Computed values

| Formula | Symmetry | System | Theory | Remark | Result |
|---|---|---|---|---|---|
| a shorted capacitor of polar (Pca21) Hf0.5Zr0.5O2 (111) between Pt(111) electrodes | - | 6 cation planes thick, ordered alloy, fcc Pt strained to fit the film, abrupt single-domain model, polarization counted from cubic fluorite, with 1/2 O removed and 1/2 N added for each outermost cation at its top interface | r2SCAN+rVV10 | not checked against measurements; an electrode reconstructed; such voltages were far off in lab checks, mostly with the wrong sign | Vbi at D = 0 (top electron barrier minus bottom) -0.22 V |
| reaction of RuOF4 with HCOOH to form RuO(HCOO)F3 and HF in the gas phase | - | - | transition-state theory with Eckart tunneling on PW6B95-D3(BJ)//ωB97X-D3(BJ) (ωB97X-V for some structures) | the same calculation in ωB97M-V missed its lab check on rates; overstated, as the saddle lies below the reactants | common logarithm of the high-pressure limiting rate coefficient in cm³ molecule⁻¹ s⁻¹ at 100 °C -12.0; common logarithm of the high-pressure limiting rate coefficient in cm³ molecule⁻¹ s⁻¹ at 200 °C -12.4; common logarithm of the high-pressure limiting rate coefficient in cm³ molecule⁻¹ s⁻¹ at 300 °C -12.7; common logarithm of the high-pressure limiting rate coefficient in cm³ molecule⁻¹ s⁻¹ at 400 °C -12.9 |
| clean Co(0001) surface | - | intact adsorbed HfI4, surface concentration Γ = 1.19 nm⁻² | r2SCAN on r2SCAN+rVV10 geometries | - | work function with the adsorbate present 4.08 eV |
| single Al adatom at an A step (with a square microfacet) of Ag(111) | - | - | transition-state theory on PBEsol with r2SCAN+rVV10's prefactor | the same calculation in r2SCAN+rVV10 missed its lab check on barriers; the adatom is metastable, as it's lower once it enters or rearranges the surface; only a scale, as the barrier is under 3 kT | Γ_hop per path on the terrace at 25 °C 2.5e+11 s⁻¹; Γ_hop per path on the terrace at 100 °C 4e+11 s⁻¹; Γ_hop per path on the terrace at 250 °C 6.9e+11 s⁻¹; Γ_hop per path on the terrace at 400 °C 9.4e+11 s⁻¹ |
| bixbyite Y2O3 | - | H at an interstitial site, total magnetic moment 1 μB for q = 0 and 0 μB for q = -1, metastable configuration at q = 0 | DD-r2SCAN | one charge is never the lowest (negative U) | ε(0/−1) − Ev 2.50 eV; Ec − ε(0/−1) 4.32 eV |
| amorphous In-Ga-Zn oxide (In:Ga:Zn = 1:4:1) | - | O atom (bonded to 3 Ga; 2.52 Å from the defect) at an O vacancy holding one H (charge +1; as H on metal; the missing O was bonded to 1 In and 2 Ga; nearest metals Ga at 2.0 Å, In at 2.1 Å, Ga at 2.2 Å, Ga at 3.1 Å and In at 3.6 Å) | LAK on r2SCAN geometries | such values missed their lab check; a learned potential made the glass | NQCC C_Q for ¹⁷O 5.10 MHz |
| polar Pca2₁ phase of HfO2 with 9.38 cat.% La and 9.38 cat.% V | - | unstressed, a single quasi-random Hf26La3V3O64 supercell, uniform P reversal in which polar and spacer layers trade places | DFT-PBEsol | not checked against measurements; the polar phase is strongly distorted | transition-state energy for polarization switching, relative to the initial polar state 44.0 meV per formula unit; ΔE(reversed − initial), same dopant site occupancy 12.7 meV per formula unit; Psp (half the switching charge along c) 42.3 μC/cm2 |
| manganese-doped R3m InGaZnO4 with a dopant concentration of 1.4×10²¹ cm⁻³ (11.1% of the zinc sites) | - | crystal with separate Ga and Zn layers, periodically repeated neutral dopants, lattice parameters fixed at the undoped r2SCAN values | DFT-r2SCAN | not checked against measurements | average linear lattice expansion if the cell were free to relax 0.124 %; eigenstrain along the c axis 0.130 %; lattice strain perpendicular to the c axis upon cell relaxation 0.122 %; ratio of linear lattice strain to dopant concentration, ε/N 0.91 Å³; calculated bandgap shift caused solely by the dopants' lattice strain -0.015 eV |
| sinoite (Si2N2O) | - | substitutional Sc on the Si site, charge +1, spin 1, about C1 symmetry, nucleus: N with 2 Si at 1.73 Å and 1 Sc at 2.08 Å, 3.0 Å from the atom with the most spin | r2SCAN on HSE06 geometries | - | quadrupolar coupling constant CQ for nitrogen-14 4.36 MHz; net unpaired spin inside the atomic Voronoi polyhedron 0.626 electrons |
| amorphous In-Zn oxide (In:Zn = 2:1) | - | O atom (bonded to 1 In and 2 Zn; to 2 In and 2 Zn without the defect; 3.48 Å from the defect) at an O vacancy (charge 0; the missing O was bonded to 3 In and 1 Zn; nearest metals In at 1.6 Å, Zn at 1.8 Å, In at 2.0 Å, In at 2.9 Å and In at 3.7 Å) | HSE06 on r2SCAN geometries | such values missed their lab check; a learned potential made the glass; includes a lasting rearrangement of the glass | NQCC C_Q for ¹⁷O 3.82 MHz |
| clean Ru(0001) surface | - | Ru atom (bonded to H and 6 C, and to 3 Ru of the surface) of intact adsorbed RuCp2, surface concentration Γ = 0.99 nm⁻² | RPBE ΔSCF on r2SCAN+rVV10 geometries | not checked against measurements; partly dissociated, with a bond stretched by over 18%; less sure for a transition metal in a compound | core-level Ru 3d5/2 binding-energy shift (relative to Ru bonded to 10 C in gaseous RuCp2, after adding the adsorbate-free surface's work function) -0.91 eV |
| Si(100)-(2×1), with one H on each dimer atom | - | reaction Si-H* + Zr(MeCp)2Me(OMe) → Si-Zr(MeCp)2(OMe)* + CH4 (ligand exchange on a hydrogen-ended surface), 1.18 nm² cell | r2SCAN+rVV10 | - | Δμz per cell (z outward, surface after the step minus surface before, any gaseous product removed) 0.80 e Å |
| OsAl | Pm-3m | Co diffusion via vacancies, substitutional on the Al site, paired with V_Al | RPBE on r2SCAN geometries | not checked against measurements; in the lowest pair an atom of Os has filled the Al vacancy and left its own site empty | solute–vacancy binding energy (positive = attractive) 0.31 eV |
| Ga vacancy near the interface between HfO2 and GaAs(110) | - | 1.1 Å into the GaAs from interface 2, the lower (110) face of GaAs against HfO2, site bonded to 3 As + 1 O | DFT-HSE06 | one site in one model; the defect moves or rebonds away from this site | net spin magnetic moment in charge state 0 1 μ_B; shortest O-As distance across the vacancy in charge state 0 3.34 angstrom; highest Hirshfeld atomic spin density, on As, q = 0 0.54 μ_B |
| amorphous In-Ga-Zn oxide (In:Ga:Zn = 2:1:3) | - | O atom (of those within 4 Å) whose 1s level changes most at interstitial H (charge -1) | r2SCAN ΔSCF | not checked against measurements; a learned potential made the glass; without the cell's charged background, about 0.2 eV higher per unit of positive charge; some sites aren't minima in HSE06; some sites include a lasting rearrangement of the glass; most sites probably have a lower form | average O 1s binding energy shift of the 3 O atoms coordinated by 1 In, 1 Ga and 1 Zn, with respect to the O average in the defect-free film -0.51 eV; average O 1s binding energy shift of the 3 O atoms coordinated by 1 In, 1 Ga and 2 Zn, with respect to the O average in the defect-free film -0.13 eV; site-averaged oxygen 1s core-electron binding energy shift (ΔCEBE) for the 3 sites bonded to 1 indium and 3 zinc atoms, relative to the oxygen mean in the defect-free film 0.11 eV |
| gas-phase dissociative ionization e⁻ + PdCl2(tmeda) → PdCl2 + tmeda⁺ + 2 e⁻ | - | tmeda: tetramethylethylenediamine | ωB97M-V//ωB97X-D3(BJ) | not checked against measurements | thermodynamic threshold energy at 0 K 10.38 eV |
| MgZnO2 (Pmc2₁) with 12.5% Ce substitution for Mg (2.6×10²¹ cm⁻³) | - | non-SOC calculation, ordered alloy host at its undoped r2SCAN lattice constants, periodic neutral impurity array | HSE06 on r2SCAN geometries | not checked against measurements | Ω_cell × rms electron–dopant matrix element Mkk′ for k and k′ 0.96 Å⁻¹ apart at 1.88 eV from the band edge 41 eV Å³ |
| Zn at the coincidence interface of Cu(111) with Al-terminated wurtzite AlN(0001) | - | one solute atom per 0.72 nm², matched at 13:9 surface cells, rotated by 13.9°, AlN strained by -2.2% and -2.2% | DFT-r2SCAN | this method missed its lab check; an idealized interface, with no sites tried inside the AlN; the conductor would break within itself first | Rice-Wang change in work of separation per solute atom, solute on the Cu fracture surface (negative if embrittling) -0.23 eV; ΔW_sep (solute on the Cu fracture surface) -0.05 J/m² |
| reaction NiCp(NO)* → Ni(Cp)* + NO* on Ni/Si-terminated NiSi(111) precovered with 4.3 I per nm² | - | simulation cell of 1.16 nm² in the surface plane | optB88-vdW//rev-vdW-DF2 | the same calculation in rev-vdW-DF2 missed its lab check on clean surfaces' barriers; the layer rearranges into a higher form than its reference, and a lower one may exist; a lower path, on which other bonds change too, may exist | forward activation barrier from the adsorbed reactant 0.65 eV; saddle-point energy with respect to the gaseous reactant -1.57 eV; transition-state energy relative to that on the clean surface, both referenced to the gas phase 1.00 eV |
| the reaction Co(acac)3(g) + 1/2 Si2H6(g) → CoSi(s) + 9/2 C2H4(g) + 6 CO(g) + 3 H2(g) | - | acac: acetylacetonate | r2SCAN+rVV10//rev-vdW-DF2 | this method missed its lab check, putting depositions too far uphill | reaction energy (electronic) 11.25 eV; Gibbs free energy change at 200 °C for gaseous reactants and products each at 1 bar 1.37 eV; Gibbs free energy change at 300 °C for gaseous reactants and products each at 1 bar -0.44 eV; Gibbs free energy change at 400 °C for gaseous reactants and products each at 1 bar -2.23 eV |
| pseudomorphic Si0.5Ge0.5 on Si(001) | - | Si atom (bonded to 1 H at 1.64 Å, 3 Si at 2.33 to 2.34 Å and 1 Ge at 2.56 Å; bonded to the added H; 0.4 Å into the Si0.5Ge0.5 from the interface) at interstitial H (charge -1; 0.5 Å into the Si from the interface) in a stack | HSE06 ΔSCF | atoms' shifts narrowly missed their lab check; one small model of the interface; the frozen core made Si's shifts 12% too large in test molecules | Si 2p binding energy shift referenced to the average in the interior of defect-free Si0.5Ge0.5 -0.46 eV |
| reaction of NiClI with HI to form NiI2 and HCl in the gas phase | - | - | CCSD(T)//ωB97X-D3(BJ) | the same calculation in ωB97M-V missed its lab check on transition metals' reaction enthalpies | 298 K reaction enthalpy -21.3 kJ/mol |
| the reactant complex of the gas-phase insertion PtCl2(CO)2 + SiHCl → Pt(SiHCl2)Cl(CO)2 | - | singlet | PW6B95-D3(BJ)//ωB97X-D3(BJ) | not checked against measurements | H − H(separated reactants) at 298 K -59.5 kJ/mol |
| amorphous mixed oxide of indium, gallium and zinc in the atomic proportions 10:1:1 | - | O atom (bonded to 2 In, 1 Ga and 1 Zn; 3.03 Å from the defect) at an O vacancy (charge 0; the missing O was bonded to 3 In and 1 Ga; nearest metals Ga at 1.7 Å, In at 1.9 Å, In at 2.4 Å, In at 2.9 Å and In at 3.5 Å) | DFT-r2SCAN | not checked against measurements; a learned potential made the glass; with the core hole its sign may differ | initial-state ΔBE(O 1s) vs. the O mean in the defect-free film 0.56 eV; defect-induced initial-state shift in the O 1s binding energy of the same atom -0.11 eV |
| Cu2Al3 | P-3m1 | free-standing 1.09 nm diameter [0001] nanowire, 32-atom Al19Cu13 repeat unit, axial transport at 300 K, atomic-sphere projection | DFT-r2SCAN | - | ballistic conductance projected onto the under-coordinated atoms, normalised to the total 71.0 % |
| non-crystalline SnO2 | - | one Ne atom, at one cell's bottleneck, in a ring of 5 Sn and 5 O atoms, centred 1.67 Å from the nearest atom of the undisturbed glass, closest contact Ne to O 2.22 Å, at the transition state | r2SCAN+rVV10 | a learned potential made the glass | Ne Bader charge -0.06 e; greatest distance moved by any atom of the glass 0.58 angstrom; deformation energy of the glass 0.74 eV |
| periclase (MgO) | - | Zn at an interstitial site, charge state 0, 1×10²⁰ defects per cm³ | HSE06 (partly with r2SCAN force constants) + T-matrix and Boltzmann transport | the same calculation in r2SCAN missed its lab check | relative decrease in lattice thermal conductivity κL at 300 K 45 %; Δ(1/κ) at 300 K 15 m K/kW |
| alpha-quartz SiO2 | - | substitutional P on the Si site neighboring a Si-site vacancy, total magnetic moment 1 μB for q = -2 and 0 μB for q = -3, metastable configuration at q = -2 | DD-r2SCAN | one charge is never the lowest (negative U); an unsure charge correction | mass-weighted structural difference ΔQ = (Σ mi ΔR_i²)^½ between charge states -2 and -3 3.89 amu^½ Å; maximum atomic displacement between charge states -2 and -3 0.32 angstrom |
| the reaction IrH(CO)4* → Ir(CO)4* + H* on Ir(111) precovered with 5.8 CO per nm² | - | 1.03 nm² cell | optB88-vdW//rev-vdW-DF2 | the same calculation in rev-vdW-DF2 missed its lab check on clean surfaces' barriers; the layer rearranges into a higher form than its reference, and a lower one may exist; only an estimate, as no saddle converged; the clean surface's value is doubtful | transition-state energy relative to that on the clean surface, both referenced to the gas phase 0.99 eV |
| a Ge vacancy near the interface of GeO2 on Ge(001) | - | 0.9 Å into the Ge from interface 1, at a site bonded to 2 Ge + 2 O | DFT-HSE06 | one site in one model; a metastable level; includes a wider rearrangement of the stack; the carrier is trapped on other atoms nearby; not converged with the cell's size; this method missed its lab check | ε_vert(-2→-1) − EV(Ge) -0.05 eV; Franck-Condon shift in the final state of the -2 → -1 charge transition 0.39 eV; mass-weighted atomic displacement on charge capture or emission, ΔQ (-1/-2) 4.9 amu^½ Å |
| interstitial O near the interface of amorphous HfO2 on amorphous SiO2 | - | 3.4 Å into the amorphous HfO2 from interface 2, bonded to 2 O at charge +2, bonded to 4 Hf at charge -2 | DFT-HSE06 | one site in one model; the glass itself may hold the carrier; not converged with the cell's size; its depth differs with its charge; this method missed its lab check | (+2/0) charge transition level above the VBM of amorphous HfO2 0.71 eV; energy from the +2/0 transition level up to the amorphous HfO2 CBM 4.85 eV; (+2/0) charge transition level above the VBM of amorphous SiO2 1.23 eV; energy from the +2/0 transition level up to the amorphous SiO2 CBM 6.24 eV |
| amorphous In-Zn oxide (In:Zn = 5:1) | - | In atom (bonded to 6 O at 2.12 to 2.34 Å) (the 3rd highest in coupling of 3 such), defect-free, quenched sample 4 | HSE06 on r2SCAN geometries | such values missed their lab check, which had only other elements; a learned potential made the glass; the sign means little, as η is near 1 | ¹¹⁵In quadrupolar coupling constant C_Q -191 MHz |